Relaxed structures from a DFT study of the etch step (*O)SiF3 + CHF3(g) → *OCHF2 + SiF4(g) (CHF3 breaking the last Si-O back bond; once the site has reacted with 2 HF) on amorphous SiO2 with 4.1 F per nm²

They can include metastable forms, forms that only their symmetry keeps from distorting, and reference structures, such as a clean host or a free molecule. Many lattices were held, and may come from another functional. Learned potentials proposed many of the starting structures, and made any amorphous part.

A slab (1 C, 11 F, 9 H, 54 O and 29 Si atoms), relaxed in r2SCAN+rVV10 with the first 34 atoms held:
104
Lattice="12.0481 0 0 -0.1842 12.0409 0 0 0 25" pbc="T T F"
H 6.495 8.504 6
H 1.397 2.37 6.221
H 5.891 4.253 6.189
H 11.44 11.547 6.235
O 0.269 11.591 6.618
O 0.771 2.226 6.933
O 8.161 3.645 7.092
H 10.633 4.226 7.212
Si 6.606 3.958 7.436
Si 6.571 8.685 7.449
Si 0.771 0.764 7.654
O 7.192 10.182 7.744
H 2.94 4.14 7.884
Si 9.444 3.98 8.027
O 5.941 2.668 8.148
O 7.549 7.546 8.092
O 5.076 8.57 8.086
O 2.237 0.405 8.21
O 6.488 5.182 8.481
O 9.145 0.083 8.704
O 11.695 0.874 8.784
O 9.067 5.368 8.81
O 3.884 10.753 8.875
O 9.703 2.679 8.951
Si 7.654 6.183 8.968
Si 7.948 10.878 9.001
Si 3.326 0.06 9.347
Si 10.2 1.178 9.301
Si 4.285 9.267 9.312
O 8.806 9.659 9.647
O 2.968 8.441 9.835
O 6.863 11.426 10.101
O 5.329 9.28 10.562
O 2.308 11.819 10.685
Si 2.937 4.274 9.352
O 2.98 5.87 9.501
Si 5.335 2.518 9.637
O 4.485 1.145 9.657
O 4.302 3.696 10.009
O 1.694 3.594 10.174
O 7.349 6.482 10.525
O 6.59 2.673 10.645
Si 2.871 7.026 10.597
O 10.255 1.045 10.905
Si 9.278 9.532 11.197
O 1.456 6.796 11.355
O 10.834 9.886 11.374
O 4.167 7.048 11.584
Si 1.264 3.258 11.717
Si 7.157 11.542 11.71
O 11.7 3.083 11.793
O 9.009 8.054 11.776
O 9.029 3.151 11.886
Si 4.992 8.419 11.932
Si 10.362 2.205 12.039
Si 7.517 2.555 11.962
Si 7.691 7.135 11.957
Si 2.045 0.283 12.145
O 8.407 10.587 12.053
O 7.738 0.982 12.176
O 2.012 1.905 12.221
O 0.35 11.796 12.313
O 6.437 7.999 12.522
O 1.694 4.525 12.66
Si 11.655 10.41 12.66
Si 1.238 6.08 12.796
O 5.977 11.155 12.753
O 4.019 9.274 12.889
O 8.037 5.985 13.031
O 0.63 9.227 13.052
O 6.759 3.251 13.205
O 2.775 11.617 13.272
O 11.752 6.125 13.361
O 10.394 1.482 13.479
F 4.675 4.67 13.745
F 4.454 2.146 13.762
O 2.039 7.056 13.835
O 10.667 10.835 13.881
Si 3.436 10.317 13.985
Si 5.43 3.332 14.083
Si 1.311 8.447 14.313
Si 6.072 11.278 14.389
Si 10.62 0.274 14.517
Si 8.564 5.747 14.521
F 9.098 4.274 14.658
O 6.657 0.698 14.925
Si 11.345 6.59 14.876
O 9.743 6.764 14.939
O 2.373 9.499 14.914
F 7.162 10.236 14.895
O 4.626 10.844 14.937
F 4.887 7.524 15.053
H 7.599 0.812 15.154
O 0.081 7.96 15.271
F 11.903 0.638 15.36
O 9.314 0.198 15.48
F 7.37 5.915 15.53
F 5.755 3.39 15.612
H 8.881 11.353 15.77
F 11.767 5.462 15.89
H 5.058 5.992 16.339
C 4.714 7.026 16.291
F 3.408 7.109 16.593
F 5.391 7.801 17.144

A slab (1 C, 11 F, 9 H, 54 O and 29 Si atoms), relaxed in r2SCAN+rVV10 with the first 34 atoms held:
104
Lattice="12.0481 0 0 -0.1842 12.0409 0 0 0 25" pbc="T T F"
H 6.495 8.504 6
H 1.397 2.37 6.221
H 5.891 4.253 6.189
H 11.44 11.547 6.235
O 0.269 11.591 6.618
O 0.771 2.226 6.933
O 8.161 3.645 7.092
H 10.633 4.226 7.212
Si 6.606 3.958 7.436
Si 6.571 8.685 7.449
Si 0.771 0.764 7.654
O 7.192 10.182 7.744
H 2.94 4.14 7.884
Si 9.444 3.98 8.027
O 5.941 2.668 8.148
O 7.549 7.546 8.092
O 5.076 8.57 8.086
O 2.237 0.405 8.21
O 6.488 5.182 8.481
O 9.145 0.083 8.704
O 11.695 0.874 8.784
O 9.067 5.368 8.81
O 3.884 10.753 8.875
O 9.703 2.679 8.951
Si 7.654 6.183 8.968
Si 7.948 10.878 9.001
Si 3.326 0.06 9.347
Si 10.2 1.178 9.301
Si 4.285 9.267 9.312
O 8.806 9.659 9.647
O 2.968 8.441 9.835
O 6.863 11.426 10.101
O 5.329 9.28 10.562
O 2.308 11.819 10.685
Si 2.935 4.272 9.346
O 2.944 5.87 9.492
Si 5.332 2.524 9.632
O 4.476 1.155 9.659
O 4.319 3.724 9.987
O 1.716 3.566 10.177
O 7.364 6.47 10.532
O 6.607 2.698 10.612
Si 2.853 7.025 10.59
O 10.252 1.042 10.906
Si 9.284 9.549 11.199
O 1.449 6.804 11.366
O 10.843 9.874 11.394
O 4.163 7.026 11.561
Si 1.281 3.249 11.723
Si 7.155 11.543 11.717
O 11.711 3.091 11.774
O 8.987 8.082 11.79
Si 7.504 2.569 11.947
O 9.03 3.125 11.893
Si 4.983 8.403 11.92
Si 10.379 2.207 12.033
Si 7.696 7.13 11.967
O 8.461 10.655 12.036
Si 2.058 0.27 12.155
O 7.634 0.998 12.213
O 2.005 1.89 12.244
H 5.421 4.643 12.171
O 0.367 11.773 12.321
O 6.411 7.953 12.513
O 1.714 4.526 12.651
Si 11.652 10.404 12.685
F 4.555 2.975 12.848
Si 1.245 6.075 12.806
O 6.024 11.024 12.753
O 4.004 9.23 12.897
C 5.502 3.947 13.013
O 8.044 5.988 13.045
O 6.733 3.37 13.146
O 0.615 9.214 13.082
O 2.806 11.606 13.273
O 11.767 6.109 13.38
O 10.438 1.492 13.473
O 2.052 7.052 13.842
O 10.681 10.871 13.913
Si 3.45 10.299 13.991
F 5.219 4.597 14.155
Si 1.313 8.435 14.331
Si 6.183 10.911 14.389
Si 10.809 0.332 14.525
F 9.233 4.248 14.547
Si 8.598 5.69 14.518
F 7.002 9.598 14.712
Si 11.352 6.568 14.897
O 9.753 6.739 14.947
O 2.379 9.49 14.924
O 4.67 10.773 14.931
O 7.089 0.12 15.073
F 0.173 0.686 15.141
H 8.045 0.069 15.282
O 0.097 7.933 15.296
F 5.165 2.074 15.514
F 7.445 5.741 15.573
O 9.694 0.313 15.71
F 11.777 5.437 15.908
H 9.561 1.142 16.186
F 7.635 2.539 16.225
Si 6.158 2.28 16.698
F 5.706 3.548 17.494
F 6.137 1.059 17.671

A slab (1 C, 11 F, 9 H, 54 O and 29 Si atoms), relaxed in r2SCAN+rVV10 with the first 34 atoms held:
104
Lattice="12.0481 0 0 -0.1842 12.0409 0 0 0 25" pbc="T T F"
H 6.495 8.504 6
H 1.397 2.37 6.221
H 5.891 4.253 6.189
H 11.44 11.547 6.235
O 0.269 11.591 6.618
O 0.771 2.226 6.933
O 8.161 3.645 7.092
H 10.633 4.226 7.212
Si 6.606 3.958 7.436
Si 6.571 8.685 7.449
Si 0.771 0.764 7.654
O 7.192 10.182 7.744
H 2.94 4.14 7.884
Si 9.444 3.98 8.027
O 5.941 2.668 8.148
O 7.549 7.546 8.092
O 5.076 8.57 8.086
O 2.237 0.405 8.21
O 6.488 5.182 8.481
O 9.145 0.083 8.704
O 11.695 0.874 8.784
O 9.067 5.368 8.81
O 3.884 10.753 8.875
O 9.703 2.679 8.951
Si 7.654 6.183 8.968
Si 7.948 10.878 9.001
Si 3.326 0.06 9.347
Si 10.2 1.178 9.301
Si 4.285 9.267 9.312
O 8.806 9.659 9.647
O 2.968 8.441 9.835
O 6.863 11.426 10.101
O 5.329 9.28 10.562
O 2.308 11.819 10.685
Si 2.942 4.276 9.349
O 2.977 5.872 9.501
Si 5.336 2.517 9.637
O 4.484 1.145 9.655
O 4.305 3.697 10.006
O 1.698 3.591 10.165
O 7.347 6.485 10.523
O 6.589 2.673 10.646
Si 2.871 7.026 10.598
O 10.257 1.037 10.904
Si 9.273 9.533 11.199
O 1.459 6.796 11.362
O 10.828 9.887 11.383
O 4.169 7.049 11.58
Si 1.261 3.257 11.703
Si 7.156 11.549 11.71
O 11.698 3.086 11.772
O 9.005 8.055 11.776
O 9.039 3.156 11.861
Si 4.997 8.416 11.932
Si 10.364 2.207 12.026
Si 7.528 2.564 11.956
Si 7.694 7.127 11.957
Si 2.042 0.28 12.144
O 8.402 10.589 12.055
O 7.745 0.989 12.175
O 1.998 1.903 12.218
O 0.345 11.798 12.309
O 6.437 7.987 12.528
O 1.67 4.518 12.658
Si 11.649 10.417 12.665
O 5.973 11.163 12.75
Si 1.234 6.077 12.801
O 4.036 9.254 12.918
O 8.05 5.971 13.018
O 0.623 9.233 13.063
O 6.8 3.278 13.209
F 4.59 1.956 13.339
O 2.759 11.594 13.268
F 4.528 4.491 13.361
O 11.746 6.125 13.362
O 10.405 1.501 13.475
O 2.032 7.055 13.842
Si 5.335 3.241 13.861
O 10.668 10.851 13.89
Si 3.433 10.31 13.992
Si 1.3 8.443 14.318
Si 6.06 11.301 14.385
Si 10.61 0.291 14.514
Si 8.562 5.71 14.51
F 9.156 4.255 14.62
O 6.633 0.723 14.919
Si 11.328 6.587 14.874
O 9.726 6.749 14.939
O 2.375 9.482 14.924
F 7.158 10.266 14.897
O 4.62 10.851 14.938
H 7.571 0.857 15.147
F 2.521 2.115 15.24
H 0.778 3.112 15.215
O 0.067 7.954 15.274
F 11.884 0.673 15.37
F 5.4 3.3 15.416
O 9.3 0.22 15.469
F 7.36 5.826 15.506
F 2.392 4.259 15.556
C 1.741 3.096 15.728
H 8.846 11.373 15.735
F 11.75 5.448 15.882
F 1.581 2.892 17.036

A slab (1 C, 11 F, 9 H, 54 O and 29 Si atoms), relaxed in r2SCAN+rVV10 with the first 34 atoms held:
104
Lattice="12.0481 0 0 -0.1842 12.0409 0 0 0 25" pbc="T T F"
H 6.495 8.504 6
H 1.397 2.37 6.221
H 5.891 4.253 6.189
H 11.44 11.547 6.236
O 0.269 11.591 6.618
O 0.771 2.226 6.933
O 8.161 3.645 7.092
H 10.633 4.226 7.212
Si 6.606 3.958 7.436
Si 6.571 8.685 7.449
Si 0.771 0.764 7.654
O 7.192 10.182 7.744
H 2.94 4.14 7.884
Si 9.444 3.98 8.027
O 5.941 2.668 8.148
O 7.549 7.546 8.092
O 5.076 8.57 8.086
O 2.237 0.405 8.21
O 6.488 5.182 8.481
O 9.145 0.083 8.704
O 11.695 0.874 8.784
O 9.067 5.368 8.81
O 3.884 10.753 8.875
O 9.703 2.679 8.951
Si 7.654 6.183 8.968
Si 7.948 10.878 9.001
Si 3.326 0.06 9.347
Si 10.2 1.178 9.301
Si 4.285 9.267 9.312
O 8.806 9.659 9.647
O 2.968 8.441 9.835
O 6.863 11.426 10.101
O 5.329 9.28 10.562
O 2.308 11.819 10.685
Si 2.939 4.274 9.352
O 2.974 5.87 9.503
Si 5.336 2.519 9.638
O 4.483 1.147 9.657
O 4.306 3.699 10.007
O 1.7 3.59 10.176
O 7.349 6.481 10.524
O 6.589 2.671 10.648
Si 2.87 7.027 10.599
O 10.258 1.045 10.905
Si 9.276 9.533 11.199
O 1.458 6.801 11.364
O 10.829 9.892 11.385
O 4.168 7.048 11.581
Si 1.268 3.259 11.72
Si 7.156 11.544 11.708
O 11.703 3.086 11.787
O 9.011 8.053 11.772
O 9.032 3.153 11.879
Si 4.999 8.414 11.931
Si 10.364 2.21 12.034
Si 7.521 2.556 11.963
Si 7.699 7.127 11.957
Si 2.045 0.281 12.145
O 8.401 10.585 12.054
O 7.742 0.983 12.175
O 2.015 1.905 12.226
O 0.348 11.802 12.315
O 6.44 7.985 12.525
O 1.692 4.527 12.663
Si 11.645 10.423 12.671
O 5.965 11.157 12.736
Si 1.238 6.082 12.804
O 4.042 9.253 12.922
O 8.055 5.976 13.023
O 0.624 9.242 13.065
O 6.771 3.253 13.211
O 2.773 11.602 13.268
O 11.753 6.129 13.37
O 10.399 1.494 13.477
F 4.495 2.077 13.703
F 4.643 4.605 13.742
O 2.037 7.063 13.844
O 10.658 10.856 13.891
Si 3.443 10.315 13.992
Si 5.428 3.287 14.073
Si 1.304 8.453 14.317
Si 6.09 11.252 14.373
Si 10.644 0.301 14.524
Si 8.553 5.745 14.527
F 9.095 4.275 14.672
F 7.155 10.177 14.838
O 6.705 0.664 14.909
Si 11.337 6.595 14.883
O 9.736 6.763 14.944
O 2.381 9.493 14.923
O 4.633 10.857 14.939
H 7.654 0.764 15.127
F 11.96 0.634 15.332
O 0.075 7.966 15.276
O 9.355 0.309 15.51
F 7.343 5.92 15.508
F 5.722 3.289 15.608
F 11.766 5.473 15.901
H 9.067 11.634 16.146
H 5.686 0.984 17.285
F 6.807 11.529 17.607
F 7.537 1.583 17.767
C 6.527 0.718 17.925
F 6.178 0.705 19.215

A slab (1 C, 11 F, 9 H, 54 O and 29 Si atoms), relaxed in r2SCAN+rVV10 with the first 34 atoms held:
104
Lattice="12.0481 0 0 -0.1842 12.0409 0 0 0 25" pbc="T T F"
H 6.495 8.504 6
H 1.397 2.37 6.221
H 5.891 4.253 6.189
H 11.44 11.547 6.235
O 0.269 11.591 6.618
O 0.771 2.226 6.933
O 8.161 3.645 7.092
H 10.633 4.226 7.212
Si 6.606 3.958 7.436
Si 6.571 8.685 7.449
Si 0.771 0.764 7.654
O 7.192 10.182 7.744
H 2.94 4.14 7.884
Si 9.444 3.98 8.027
O 5.941 2.668 8.148
O 7.549 7.546 8.092
O 5.076 8.57 8.086
O 2.237 0.405 8.21
O 6.488 5.182 8.481
O 9.145 0.083 8.704
O 11.695 0.874 8.784
O 9.067 5.368 8.81
O 3.884 10.753 8.875
O 9.703 2.679 8.951
Si 7.654 6.183 8.968
Si 7.948 10.878 9.001
Si 3.326 0.06 9.347
Si 10.2 1.178 9.301
Si 4.285 9.267 9.312
O 8.806 9.659 9.647
O 2.968 8.441 9.835
O 6.863 11.426 10.101
O 5.329 9.28 10.562
O 2.308 11.819 10.685
Si 2.939 4.276 9.351
O 2.975 5.872 9.502
Si 5.334 2.519 9.637
O 4.483 1.146 9.656
O 4.305 3.7 10.006
O 1.7 3.592 10.173
O 7.347 6.483 10.524
Si 2.869 7.027 10.598
O 6.581 2.673 10.656
O 10.258 1.04 10.904
Si 9.273 9.53 11.198
O 1.456 6.801 11.361
O 10.828 9.885 11.378
O 4.166 7.05 11.582
Si 1.263 3.261 11.714
Si 7.156 11.545 11.711
O 11.699 3.092 11.773
O 9.007 8.051 11.776
O 9.036 3.153 11.856
Si 4.998 8.415 11.931
Si 10.367 2.21 12.026
Si 7.529 2.557 11.958
Si 7.696 7.124 11.959
Si 2.038 0.282 12.142
O 8.4 10.584 12.054
O 7.743 0.984 12.179
O 2.001 1.904 12.223
O 0.342 11.8 12.304
O 6.437 7.982 12.527
O 1.681 4.527 12.662
Si 11.645 10.418 12.661
Si 1.231 6.082 12.8
O 5.972 11.163 12.751
O 4.039 9.256 12.919
O 8.051 5.968 13.02
O 0.628 9.24 13.053
O 6.802 3.264 13.22
O 2.761 11.602 13.268
F 4.523 2.044 13.447
F 4.586 4.584 13.393
O 11.745 6.133 13.361
O 10.403 1.495 13.468
O 2.03 7.059 13.844
Si 5.35 3.306 13.887
O 10.661 10.851 13.882
Si 3.434 10.314 13.989
Si 1.297 8.451 14.312
Si 6.073 11.272 14.389
Si 10.639 0.297 14.511
F 9.259 4.23 14.524
Si 8.604 5.661 14.489
O 6.664 0.684 14.946
Si 11.336 6.589 14.88
O 2.373 9.488 14.92
F 7.143 10.211 14.881
O 4.618 10.857 14.939
O 9.731 6.726 14.951
H 7.618 0.809 15.121
F 11.946 0.633 15.331
O 0.061 7.97 15.265
F 5.413 3.377 15.447
O 9.339 0.289 15.48
F 7.41 5.682 15.504
F 11.795 5.475 15.894
H 9.035 11.579 16.071
F 7.963 2.734 16.689
H 6.163 2.084 17.287
C 7.184 2.204 17.646
F 7.708 1.01 17.987
F 7.236 3.002 18.716

A slab (1 C, 11 F, 9 H, 54 O and 29 Si atoms), relaxed in r2SCAN+rVV10 with the first 34 atoms held:
104
Lattice="12.0481 0 0 -0.1842 12.0409 0 0 0 25" pbc="T T F"
H 6.495 8.504 6
H 1.397 2.37 6.221
H 5.891 4.253 6.189
H 11.44 11.547 6.235
O 0.269 11.591 6.618
O 0.771 2.226 6.933
O 8.161 3.645 7.092
H 10.633 4.226 7.212
Si 6.606 3.958 7.436
Si 6.571 8.685 7.449
Si 0.771 0.764 7.654
O 7.192 10.182 7.744
H 2.94 4.14 7.884
Si 9.444 3.98 8.027
O 5.941 2.668 8.148
O 7.549 7.546 8.092
O 5.076 8.57 8.086
O 2.237 0.405 8.21
O 6.488 5.182 8.481
O 9.145 0.083 8.704
O 11.695 0.874 8.784
O 9.067 5.368 8.81
O 3.884 10.753 8.875
O 9.703 2.679 8.951
Si 7.654 6.183 8.968
Si 7.948 10.878 9.001
Si 3.326 0.06 9.347
Si 10.2 1.178 9.301
Si 4.285 9.267 9.312
O 8.806 9.659 9.647
O 2.968 8.441 9.835
O 6.863 11.426 10.101
O 5.329 9.28 10.562
O 2.308 11.819 10.685
Si 2.939 4.273 9.352
O 2.97 5.87 9.499
Si 5.336 2.518 9.638
O 4.484 1.146 9.656
O 4.305 3.699 10.007
O 1.699 3.591 10.176
O 7.349 6.483 10.523
O 6.59 2.671 10.648
Si 2.87 7.025 10.596
O 10.256 1.039 10.905
Si 9.275 9.532 11.198
O 1.461 6.802 11.366
O 10.83 9.888 11.377
O 4.173 7.042 11.574
Si 1.263 3.259 11.718
Si 7.154 11.545 11.711
O 11.699 3.085 11.781
O 9.01 8.053 11.775
O 9.036 3.148 11.874
Si 5.001 8.407 11.927
Si 10.366 2.203 12.035
Si 7.524 2.559 11.962
Si 7.7 7.125 11.957
Si 2.042 0.284 12.142
O 8.401 10.585 12.055
O 7.736 0.983 12.181
O 2.006 1.905 12.225
O 0.346 11.802 12.309
O 6.441 7.983 12.527
O 1.681 4.527 12.663
Si 11.651 10.418 12.659
Si 1.233 6.081 12.804
O 5.971 11.155 12.752
O 4.037 9.241 12.916
O 8.056 5.97 13.018
O 0.637 9.24 13.048
O 6.786 3.268 13.211
O 2.772 11.592 13.254
O 11.746 6.136 13.364
O 10.404 1.485 13.476
F 4.523 2.034 13.476
F 4.578 4.568 13.508
O 2.032 7.061 13.847
Si 5.361 3.279 13.944
O 10.669 10.84 13.885
Si 3.435 10.306 13.976
Si 1.297 8.453 14.311
Si 6.064 11.288 14.386
Si 10.618 0.28 14.519
Si 8.564 5.711 14.513
F 9.141 4.252 14.628
O 6.634 0.706 14.927
Si 11.332 6.595 14.879
O 9.729 6.746 14.945
O 2.373 9.494 14.921
F 7.152 10.245 14.899
O 4.618 10.842 14.938
H 7.572 0.837 15.158
O 0.06 7.977 15.264
F 11.894 0.639 15.374
O 9.302 0.205 15.467
F 5.51 3.319 15.494
F 7.356 5.84 15.503
H 8.862 11.358 15.746
F 2.948 1.192 15.871
F 11.777 5.481 15.897
H 3.081 11.572 16.947
C 3.138 0.609 17.067
F 4.223 1.152 17.63
F 2.078 0.88 17.839

A slab (1 C, 7 F, 9 H, 54 O and 28 Si atoms), relaxed in r2SCAN+rVV10 with the first 34 atoms held:
99
Lattice="12.0481 0 0 -0.1842 12.0409 0 0 0 25" pbc="T T F"
H 6.495 8.504 6
H 1.397 2.37 6.221
H 5.891 4.253 6.189
H 11.44 11.547 6.235
O 0.269 11.591 6.618
O 0.771 2.226 6.933
O 8.161 3.645 7.092
H 10.633 4.226 7.212
Si 6.606 3.958 7.436
Si 6.571 8.685 7.449
Si 0.771 0.764 7.654
O 7.192 10.182 7.744
H 2.94 4.14 7.884
Si 9.444 3.98 8.027
O 5.941 2.668 8.148
O 7.549 7.546 8.092
O 5.076 8.57 8.086
O 2.237 0.405 8.21
O 6.488 5.182 8.481
O 9.145 0.083 8.704
O 11.695 0.874 8.784
O 9.067 5.368 8.81
O 3.884 10.753 8.875
O 9.703 2.679 8.951
Si 7.654 6.183 8.968
Si 7.948 10.878 9.001
Si 3.326 0.06 9.347
Si 10.2 1.178 9.301
Si 4.285 9.267 9.312
O 8.806 9.659 9.647
O 2.968 8.441 9.835
O 6.863 11.426 10.101
O 5.329 9.28 10.562
O 2.308 11.819 10.685
Si 2.947 4.271 9.353
O 2.972 5.868 9.504
Si 5.34 2.516 9.638
O 4.484 1.145 9.657
O 4.316 3.701 10
O 1.711 3.583 10.181
O 7.348 6.485 10.523
O 6.622 2.672 10.613
Si 2.869 7.025 10.597
O 10.258 1.046 10.906
Si 9.275 9.53 11.197
O 1.456 6.803 11.363
O 10.829 9.892 11.375
O 4.166 7.046 11.582
Si 1.276 3.257 11.723
Si 7.154 11.541 11.711
O 11.71 3.083 11.785
O 9.009 8.052 11.776
Si 7.528 2.55 11.938
O 9.037 3.15 11.892
Si 4.998 8.412 11.929
Si 10.372 2.207 12.038
Si 7.696 7.125 11.958
Si 2.05 0.283 12.145
O 8.4 10.581 12.056
O 7.745 0.98 12.176
O 2.018 1.905 12.243
O 0.354 11.798 12.314
O 6.437 7.985 12.528
O 1.689 4.528 12.667
Si 11.651 10.417 12.658
Si 1.229 6.08 12.799
O 5.976 11.156 12.758
F 4.916 2.078 12.878
O 4.034 9.251 12.914
O 8.051 5.971 13.02
O 0.63 9.233 13.045
F 4.804 4.251 13.074
O 6.789 3.272 13.208
O 2.781 11.608 13.27
O 11.742 6.128 13.359
O 10.417 1.489 13.479
C 5.474 3.162 13.522
O 2.027 7.055 13.847
O 10.67 10.841 13.884
Si 3.435 10.307 13.988
Si 1.293 8.449 14.308
Si 6.062 11.291 14.393
Si 10.614 0.28 14.519
Si 8.557 5.7 14.512
H 5.321 3.046 14.594
F 9.139 4.242 14.626
Si 11.327 6.588 14.874
O 9.724 6.732 14.947
O 2.368 9.489 14.916
F 7.161 10.254 14.9
O 4.622 10.834 14.944
O 6.613 0.707 14.954
H 7.558 0.861 15.131
O 0.055 7.968 15.26
F 11.879 0.639 15.391
O 9.29 0.208 15.455
F 7.358 5.825 15.514
H 8.824 11.359 15.703
F 11.776 5.475 15.894

A slab (1 C, 7 F, 9 H, 54 O and 28 Si atoms), relaxed in r2SCAN+rVV10 with the first 34 atoms held:
99
Lattice="12.0481 0 0 -0.1842 12.0409 0 0 0 25" pbc="T T F"
H 6.495 8.504 6
H 1.397 2.37 6.221
H 5.891 4.253 6.189
H 11.44 11.547 6.235
O 0.269 11.591 6.618
O 0.771 2.226 6.933
O 8.161 3.645 7.092
H 10.633 4.226 7.212
Si 6.606 3.958 7.436
Si 6.571 8.685 7.449
Si 0.771 0.764 7.654
O 7.192 10.182 7.744
H 2.94 4.14 7.884
Si 9.444 3.98 8.027
O 5.941 2.668 8.148
O 7.549 7.546 8.092
O 5.076 8.57 8.086
O 2.237 0.405 8.21
O 6.488 5.182 8.481
O 9.145 0.083 8.704
O 11.695 0.874 8.784
O 9.067 5.368 8.81
O 3.884 10.753 8.875
O 9.703 2.679 8.951
Si 7.654 6.183 8.968
Si 7.948 10.878 9.001
Si 3.326 0.06 9.347
Si 10.2 1.178 9.301
Si 4.285 9.267 9.312
O 8.806 9.659 9.647
O 2.968 8.441 9.835
O 6.863 11.426 10.101
O 5.329 9.28 10.562
O 2.308 11.819 10.685
Si 2.944 4.267 9.353
O 2.977 5.865 9.503
Si 5.341 2.513 9.636
O 4.484 1.146 9.653
O 4.315 3.699 10.012
O 1.708 3.578 10.177
O 7.349 6.484 10.525
O 6.624 2.676 10.607
Si 2.868 7.025 10.594
O 10.259 1.049 10.905
Si 9.277 9.537 11.198
O 1.457 6.796 11.357
O 10.833 9.889 11.372
O 4.171 7.038 11.577
Si 1.274 3.251 11.722
Si 7.152 11.546 11.713
O 11.709 3.087 11.794
O 9.006 8.059 11.778
Si 7.525 2.559 11.941
O 9.039 3.148 11.904
Si 4.995 8.414 11.928
Si 10.373 2.203 12.046
Si 7.698 7.13 11.96
Si 2.053 0.277 12.149
O 8.408 10.595 12.051
O 7.732 0.988 12.178
O 2.015 1.899 12.237
O 0.359 11.79 12.316
O 6.433 7.984 12.526
H 4.926 4.147 12.676
O 1.718 4.525 12.654
Si 11.654 10.41 12.659
Si 1.237 6.073 12.796
O 5.978 11.147 12.756
F 4.854 2.153 12.882
O 4.021 9.244 12.906
O 8.042 5.977 13.026
O 0.631 9.222 13.041
O 6.748 3.32 13.16
C 5.391 3.361 13.282
O 2.788 11.605 13.271
O 11.753 6.106 13.357
O 10.42 1.477 13.48
O 2.037 7.05 13.838
O 10.672 10.831 13.883
Si 3.438 10.303 13.99
Si 1.298 8.441 14.305
Si 6.069 11.282 14.395
Si 10.621 0.269 14.524
Si 8.542 5.713 14.524
F 5.076 3.533 14.569
F 9.091 4.244 14.644
Si 11.335 6.572 14.872
O 9.735 6.726 14.937
O 2.367 9.484 14.914
F 7.171 10.24 14.888
O 4.631 10.811 14.941
O 6.611 0.695 14.952
H 7.546 0.875 15.141
O 0.063 7.952 15.254
F 11.898 0.628 15.377
O 9.307 0.201 15.469
F 7.355 5.892 15.527
H 8.833 11.356 15.717
F 11.782 5.459 15.89

A slab (1 C, 7 F, 9 H, 54 O and 28 Si atoms), relaxed in r2SCAN+rVV10 with the first 34 atoms held:
99
Lattice="12.0481 0 0 -0.1842 12.0409 0 0 0 25" pbc="T T F"
H 6.495 8.504 6
H 1.397 2.37 6.221
H 5.891 4.253 6.189
H 11.44 11.547 6.235
O 0.269 11.591 6.618
O 0.771 2.226 6.933
O 8.161 3.645 7.092
H 10.633 4.226 7.212
Si 6.606 3.958 7.436
Si 6.571 8.685 7.449
Si 0.771 0.764 7.654
O 7.192 10.182 7.744
H 2.94 4.14 7.884
Si 9.444 3.98 8.027
O 5.941 2.668 8.148
O 7.549 7.546 8.092
O 5.076 8.57 8.086
O 2.237 0.405 8.21
O 6.488 5.182 8.481
O 9.145 0.083 8.704
O 11.695 0.874 8.784
O 9.067 5.368 8.81
O 3.884 10.753 8.875
O 9.703 2.679 8.951
Si 7.654 6.183 8.968
Si 7.948 10.878 9.001
Si 3.326 0.06 9.347
Si 10.2 1.178 9.301
Si 4.285 9.267 9.312
O 8.806 9.659 9.647
O 2.968 8.441 9.835
O 6.863 11.426 10.101
O 5.329 9.28 10.562
O 2.308 11.819 10.685
Si 2.926 4.272 9.35
O 2.965 5.867 9.497
Si 5.33 2.52 9.629
O 4.485 1.147 9.659
O 4.297 3.698 10.008
O 1.695 3.58 10.178
O 7.354 6.479 10.526
O 6.581 2.698 10.639
Si 2.862 7.025 10.593
O 10.247 1.044 10.904
Si 9.285 9.541 11.2
O 1.451 6.796 11.355
O 10.835 9.903 11.387
O 4.168 7.034 11.571
Si 1.278 3.247 11.729
Si 7.155 11.538 11.71
O 11.718 3.056 11.809
O 9.006 8.063 11.775
Si 7.527 2.561 11.939
O 9.038 3.138 11.9
Si 4.993 8.407 11.925
Si 7.7 7.13 11.962
O 8.416 10.605 12.048
Si 10.374 2.181 12.062
Si 2.058 0.278 12.153
O 7.682 0.99 12.179
O 2.061 1.908 12.232
O 0.362 11.807 12.314
H 4.847 3.641 12.46
O 6.431 7.981 12.52
O 1.718 4.527 12.653
Si 11.64 10.438 12.685
Si 1.235 6.079 12.798
O 5.986 11.113 12.753
O 4.023 9.24 12.905
O 8.041 5.981 13.032
O 0.621 9.247 13.061
O 6.757 3.299 13.187
O 2.804 11.607 13.27
C 5.415 3.385 13.36
O 11.753 6.107 13.36
O 10.389 1.461 13.488
F 4.947 2.164 13.821
O 2.035 7.064 13.829
O 10.662 10.871 13.899
Si 3.438 10.297 13.991
F 5.167 4.281 14.324
Si 1.29 8.45 14.312
Si 6.128 11.094 14.388
Si 8.529 5.737 14.541
Si 10.7 0.308 14.592
F 9.037 4.255 14.678
F 7.131 9.958 14.801
H 6.454 1.22 14.926
Si 11.337 6.569 14.878
O 9.739 6.728 14.94
O 2.371 9.485 14.918
O 4.647 10.793 14.94
O 6.947 0.397 15.026
F 0.066 0.645 15.215
O 0.069 7.944 15.265
F 7.343 5.957 15.537
H 8.681 0.388 15.579
O 9.63 0.308 15.77
F 11.784 5.444 15.884
